{"compound": "Br-substituted ZnSe (F-43m, 3.12% Br occupancy on the Se site, 6.9×10²⁰ cm⁻³)", "system": "neutral dopants arranged periodically, fixed undoped r2SCAN cell, without spin-orbit interaction", "method": "HSE06 on r2SCAN geometries", "remark": "not checked against measurements; the sampled k-points may miss some valleys", "Fermi energy measured from the bottom of the conduction band in the dopant-free host with as many added electrons and a uniform neutralizing background [eV]": 1.217}
{"compound": "I-doped wurtzite CdSe (P6₃mc) with I on 2.78% of the Se sites (4.9×10²⁰ cm⁻³)", "system": "periodic impurity array (q = 0), undoped r2SCAN+rVV10 latt. params., w/o SOC", "method": "TASK on r2SCAN geometries", "remark": "not checked against measurements", "EF − EC (rigid-band approximation, undoped host at the same electron concentration) [eV]": 0.955, "Fermi-level DOS of the undoped crystal in the rigid-band approximation (RBA) at the same electron density n [per eV per cm³]": 1.1e+21}
{"compound": "Ia-3 phase of In2O3 with bromine incorporated at 2.08% of its oxygen sites (9.5×10²⁰ dopants per cm³)", "system": "neutral dopants arranged periodically, fixed undoped r2SCAN cell, without spin-orbit interaction", "method": "TASK on r2SCAN geometries", "remark": "not checked against measurements", "Fermi energy measured from the bottom of the conduction band in the dopant-free host with as many added electrons and a uniform neutralizing background [eV]": 1.119}
{"compound": "AlP (F-43m) with S on 1.56% of the P sites (3.8×10²⁰ cm⁻³)", "system": "periodic array of neutral dopants, at the undoped r2SCAN lattice, no spin-orbit coupling", "method": "r2SCAN", "remark": "not checked against measurements", "EF − EC (rigid-band approximation, undoped host at the same electron concentration) [eV]": 0.234, "Fermi-level DOS of the undoped crystal in the rigid-band approximation (RBA) at the same electron density n [per eV per cm³]": 2.7e+21}
{"compound": "In2O3 (Ia-3) with Se on 3.12% of the In sites (9.5×10²⁰ cm⁻³)", "system": "periodic array of neutral dopants, site beside 6 O, at the undoped r2SCAN lattice, site symmetry 1, no spin-orbit coupling", "method": "LAK on r2SCAN geometries", "remark": "not checked against measurements; another form is close in energy, and other methods may prefer it", "EF − EC (rigid-band approximation, undoped host at the same electron concentration) [eV]": 1.172, "Fermi-level DOS of the undoped crystal in the rigid-band approximation (RBA) at the same electron density n [per eV per cm³]": 1.6e+21}
{"compound": "Br-substituted CdTe (F-43m, 1.56% Br occupancy on the Te site, 2.3×10²⁰ cm⁻³)", "system": "periodic impurity array (q = 0), undoped r2SCAN+rVV10 latt. params., w/o SOC", "method": "TASK on r2SCAN geometries", "remark": "not checked against measurements", "penetration of the Fermi level into the conduction band [eV]": 0.641}
{"compound": "F-43m GaSb with [Te_Sb] = 1.1×10²¹ cm⁻³ (6.25% of Sb sites)", "system": "periodic impurity array (q = 0), undoped r2SCAN+rVV10 latt. params., w/o SOC", "method": "LAK on r2SCAN geometries", "remark": "not checked against measurements; the sampled k-points may miss some valleys", "Fermi energy measured from the bottom of the conduction band in the dopant-free host with as many added electrons and a uniform neutralizing background [eV]": 0.566}
{"compound": "cubic BN (F-43m) with a 6.25% O fraction on the N sublattice (5.3×10²¹ cm⁻³)", "system": "neutral dopants arranged periodically, fixed undoped r2SCAN cell, without spin-orbit interaction", "method": "TASK on r2SCAN geometries", "remark": "not checked against measurements", "Fermi energy measured from the bottom of the conduction band in the dopant-free host with as many added electrons and a uniform neutralizing background [eV]": 1.211}
{"compound": "Zn2SnO4 (P4122) with Sb on 6.25% of the Zn sites (1.5×10²¹ cm⁻³)", "system": "periodic array of neutral dopants, site beside 4 O, at the undoped r2SCAN lattice, site symmetry 2, no spin-orbit coupling", "method": "r2SCAN", "remark": "not checked against measurements", "Fermi energy measured from the bottom of the conduction band in the dopant-free host with as many added electrons and a uniform neutralizing background [eV]": 1.388}
{"compound": "GaN:Zr (P63mc, [Zr] = 1.2×10²¹ cm⁻³, 2.78% of Ga sites)", "system": "neutral dopants arranged periodically, fixed undoped r2SCAN cell, without spin-orbit interaction", "method": "HSE06 on r2SCAN geometries", "remark": "not checked against measurements", "penetration of the Fermi level into the conduction band [eV]": 1.326}
{"compound": "MgZnO2 (Pmc21) with In on 12.5% of the Mg sites (2.6×10²¹ cm⁻³)", "system": "ordered alloy, periodic array of neutral dopants, at the undoped r2SCAN lattice, no spin-orbit coupling", "method": "TASK on r2SCAN geometries", "remark": "not checked against measurements", "Fermi energy measured from the bottom of the conduction band in the dopant-free host with as many added electrons and a uniform neutralizing background [eV]": 1.511}
{"compound": "AlAs (F-43m) with Si on 6.25% of the Al sites (1.4×10²¹ cm⁻³)", "system": "periodic array of neutral dopants, at the undoped r2SCAN lattice, no spin-orbit coupling", "method": "TASK on r2SCAN geometries", "remark": "not checked against measurements", "EF − EC (rigid-band approximation, undoped host at the same electron concentration) [eV]": 0.521, "Fermi-level DOS of the undoped crystal in the rigid-band approximation (RBA) at the same electron density n [per eV per cm³]": 4.7e+21}
{"compound": "Lu-substituted ZnO (P63mc, Zn-site dopant fraction 1.39%, dopant density 5.9×10²⁰ cm⁻³)", "system": "neutral dopants arranged periodically, fixed undoped r2SCAN cell, without spin-orbit interaction", "method": "LAK on r2SCAN geometries", "remark": "not checked against measurements", "penetration of the Fermi level into the conduction band [eV]": 0.825}
{"compound": "cubic ZnS (F-43m) with a 6.25% Cl fraction on the S sublattice (1.6×10²¹ cm⁻³)", "system": "neutral dopants arranged periodically, fixed undoped r2SCAN cell, without spin-orbit interaction", "method": "TASK on r2SCAN geometries", "remark": "not checked against measurements; the sampled k-points may miss some valleys", "Fermi energy measured from the bottom of the conduction band in the dopant-free host with as many added electrons and a uniform neutralizing background [eV]": 0.990}
{"compound": "AlSb (F-43m) with Se on 6.25% of the Sb sites (1.1×10²¹ cm⁻³)", "system": "periodic array of neutral dopants, at the undoped r2SCAN+rVV10 lattice, no spin-orbit coupling", "method": "r2SCAN", "remark": "not checked against measurements; the sampled k-points may miss some valleys", "Fermi energy measured from the bottom of the conduction band in the dopant-free host with as many added electrons and a uniform neutralizing background [eV]": 0.276}
{"compound": "Zn2SnO4 (P4122) with Al on 12.5% of the Zn sites (3.1×10²¹ cm⁻³)", "system": "periodic array of neutral dopants, site beside 6 O, at the undoped r2SCAN lattice, no spin-orbit coupling", "method": "TASK on r2SCAN geometries", "remark": "not checked against measurements", "penetration of the Fermi level into the conduction band [eV]": 1.742}
{"compound": "Ia-3 phase of In2O3 with rhenium incorporated at 3.12% of its indium sites (9.5×10²⁰ dopants per cm³)", "system": "ordered neutral dopants, site CN = 6 (O neighbors), undoped-host lattice (r2SCAN), site sym. -3, w/o SOC", "method": "TASK on r2SCAN geometries", "remark": "not checked against measurements", "Fermi energy measured from the bottom of the conduction band in the dopant-free host with as many added electrons and a uniform neutralizing background [eV]": 1.119}
{"compound": "F-43m AlAs with [Te_As] = 1.4×10²¹ cm⁻³ (6.25% of As sites)", "system": "neutral dopants arranged periodically, fixed undoped r2SCAN cell, without spin-orbit interaction", "method": "HSE06 on r2SCAN geometries", "remark": "not checked against measurements", "penetration of the Fermi level into the conduction band [eV]": 0.488}
{"compound": "Te-substituted AlSb (F-43m, 3.12% Te occupancy on the Sb site, 5.4×10²⁰ cm⁻³)", "system": "periodic impurity array (q = 0), undoped r2SCAN+rVV10 latt. params., w/o SOC", "method": "r2SCAN", "remark": "not checked against measurements", "EF − EC (rigid-band approximation, undoped host at the same electron concentration) [eV]": 0.180, "Fermi-level DOS of the undoped crystal in the rigid-band approximation (RBA) at the same electron density n [per eV per cm³]": 4.7e+21}
{"compound": "Zn2SnO4 (P4122) with Mo on 3.12% of the Zn sites (7.7×10²⁰ cm⁻³)", "system": "periodic array of neutral dopants, site beside 6 O, at the undoped r2SCAN lattice, no spin-orbit coupling", "method": "r2SCAN", "remark": "not checked against measurements", "EF − EC (rigid-band approximation, undoped host at the same electron concentration) [eV]": 0.966, "Fermi-level DOS of the undoped crystal in the rigid-band approximation (RBA) at the same electron density n [per eV per cm³]": 1.5e+21}
{"compound": "Si-substituted GaP (F-43m, 3.12% Si occupancy on the Ga site, 7.7×10²⁰ cm⁻³)", "system": "neutral dopants arranged periodically, fixed undoped r2SCAN cell, without spin-orbit interaction", "method": "HSE06 on r2SCAN geometries", "remark": "not checked against measurements; the sampled k-points may miss some valleys", "penetration of the Fermi level into the conduction band [eV]": 0.224}
{"compound": "O-substituted InN (P63mc, N-site dopant fraction 2.78%, dopant density 8.9×10²⁰ cm⁻³)", "system": "neutral dopants arranged periodically, fixed undoped r2SCAN cell, without spin-orbit interaction", "method": "TASK on r2SCAN geometries", "remark": "not checked against measurements", "EF − EC (rigid-band approximation, undoped host at the same electron concentration) [eV]": 1.530, "Fermi-level DOS of the undoped crystal in the rigid-band approximation (RBA) at the same electron density n [per eV per cm³]": 1.5e+21}
{"compound": "In2O3:I (Ia-3, 4.17% of O sites, [I] = 1.9×10²¹ cm⁻³)", "system": "neutral dopants arranged periodically, fixed undoped r2SCAN cell, without spin-orbit interaction", "method": "HSE06 on r2SCAN geometries", "remark": "not checked against measurements", "EF − EC (rigid-band approximation, undoped host at the same electron concentration) [eV]": 1.708, "Fermi-level DOS of the undoped crystal in the rigid-band approximation (RBA) at the same electron density n [per eV per cm³]": 2.3e+21}
{"compound": "cubic ZnS (F-43m) containing 4.0×10²⁰ cm⁻³ substitutional Br on S sites (1.56% site fraction)", "system": "neutral dopants arranged periodically, fixed undoped r2SCAN cell, without spin-orbit interaction", "method": "r2SCAN", "remark": "not checked against measurements", "penetration of the Fermi level into the conduction band [eV]": 0.727}
{"compound": "Zn2SnO4 (P4122) doped with Al on 3.12% of the Zn sites (7.7×10²⁰ cm⁻³)", "system": "neutral dopants periodically arranged on sites with 6-fold oxygen coordination, undoped lattice constants from r2SCAN, SOC omitted", "method": "LAK on r2SCAN geometries", "remark": "not checked against measurements", "penetration of the Fermi level into the conduction band [eV]": 0.939}
{"compound": "cubic ZnS (F-43m) containing 4.0×10²⁰ cm⁻³ substitutional I on S sites (1.56% site fraction)", "system": "neutral dopants arranged periodically, fixed undoped r2SCAN cell, without spin-orbit interaction", "method": "LAK on r2SCAN geometries", "remark": "not checked against measurements", "penetration of the Fermi level into the conduction band [eV]": 0.669}
{"compound": "Si3Ge in the P-4m2 structure with 3.12% substitution of Ge by Te (3.8×10²⁰ cm⁻³)", "system": "neutral dopants arranged periodically in an ordered alloy, fixed undoped r2SCAN cell, without spin-orbit interaction", "method": "TASK on r2SCAN geometries", "remark": "not checked against measurements; the sampled k-points may miss some valleys", "Fermi energy measured from the bottom of the conduction band in the dopant-free host with as many added electrons and a uniform neutralizing background [eV]": 0.464}
{"compound": "rutile GeO2 (P42/mnm) with H at 2.08% of the O positions and a dopant density of 1.5 × 10²¹ /cm³", "system": "neutral dopants arranged periodically, fixed undoped r2SCAN cell, without spin-orbit interaction", "method": "TASK on r2SCAN geometries", "remark": "not checked against measurements; the band is ill-defined, so it's taken as rigid; the Fermi level is uncertain; dopant states pin the Fermi level, so the carrier count is an estimate", "penetration of the Fermi level into the conduction band [eV]": 0.693}
{"compound": "F-43m BAs with [Si_B] = 2.3×10²¹ cm⁻³ (6.25% of B sites)", "system": "neutral dopants arranged periodically, fixed undoped r2SCAN cell, without spin-orbit interaction", "method": "TASK on r2SCAN geometries", "remark": "not checked against measurements", "Fermi energy measured from the bottom of the conduction band in the dopant-free host with as many added electrons and a uniform neutralizing background [eV]": 0.468}
{"compound": "GaAlAs2 (P-4m2) with S on 6.25% of the As sites (1.4×10²¹ cm⁻³)", "system": "ordered alloy, periodic array of neutral dopants, at the undoped r2SCAN lattice, no spin-orbit coupling", "method": "LAK on r2SCAN geometries", "remark": "not checked against measurements; the sampled k-points may miss some valleys", "Fermi energy measured from the bottom of the conduction band in the dopant-free host with as many added electrons and a uniform neutralizing background [eV]": 0.496}
{"compound": "Se-substituted InSb (F-43m, 6.25% Se occupancy on the Sb site, 9.0×10²⁰ cm⁻³)", "system": "periodic impurity array (q = 0), undoped r2SCAN+rVV10 latt. params., w/o SOC", "method": "r2SCAN", "remark": "not checked against measurements; the sampled k-points may miss some valleys", "Fermi energy measured from the bottom of the conduction band in the dopant-free host with as many added electrons and a uniform neutralizing background [eV]": 1.076}
{"compound": "InN (P63mc) with Si on 1.39% of the In sites (4.5×10²⁰ cm⁻³)", "system": "periodic array of neutral dopants, at the undoped r2SCAN lattice, no spin-orbit coupling", "method": "TASK on r2SCAN geometries", "remark": "not checked against measurements", "EF − EC (rigid-band approximation, undoped host at the same electron concentration) [eV]": 1.173, "Fermi-level DOS of the undoped crystal in the rigid-band approximation (RBA) at the same electron density n [per eV per cm³]": 9.7e+20}